Formula	Case	Method	Remark	Vertical level above valence band of amorphous HfO2 (charge -1 to 0) [eV]	Relaxation energy after the vertical transition (charge -1 to 0) [eV]	Mass-weighted displacement ΔQ between the charge states (0/-1) [amu^½ Å]
hydrogen interstitial near the heterointerface of an amorphous HfO2 film on amorphous Al2O3	2.3 Å into the amorphous HfO2 from interface 2, bonded to 1 O at charge +1, bonded to 2 Hf at charge -1	hybrid DFT (HSE06)	one site in one model; a metastable level; the H stays a proton, with its electrons on the stack's own atoms; its depth differs with its charge; this method missed its lab check; includes rebonding	0.03	2.47	17.9